Q: What does HISS give for Cu1 Ni1 Sn4 in P4/mmm?
A: The volume is 21 Å^3/atom.

Q: What does DFT-r2SCAN give for Ag4Al in C2/m?
A: The volume is 17 Å^3/atom.

Task: estimate the DFT-r2SCAN result for HgGa4Bi4Te in R3m.
Answer: volume 33 Å^3/atom

Task: estimate the SevenNet-0+D3(BJ) (machine-learned potential) result for Cu1 O8 Sc1 W2 in C2/c.
Answer: volume 12 Å^3/atom

Q: What does r2SCAN+rVV10 give for N1 Ni6 Zn2 in Fm$\bar{3}$m?
A: The volume is 10 Å^3/atom.

Task: estimate the SG4 result for Hf4 Se1 Te3 in C2.
Answer: volume 22 Å^3/atom

Task: estimate the DFT-HSE06 result for Ge3 Si1 Ta4 Zr4 in Amm2.
Answer: volume 18 Å^3/atom

Q: What does optB88-vdW give for Hf2 Te6 Ti1 in R$\bar{3}$?
A: The volume is 31 Å^3/atom.